Calculated properties

At the r²SCAN level, Be diffusion by exchange with a vacancy in HfN (hafnium nitride) (space group Fm-3m) (on N's site, paired with a vacancy of N, rich limits set by the pure elements or spontaneous vacancies, ignoring other compounds) (remark: this method missed its lab check; diffusion in real samples may be far faster) shows an activation energy of diffusion with equilibrium vacancies (Hf-rich) of 3.87 eV and an activation energy of diffusion with equilibrium vacancies (N-rich) of 4.76 eV.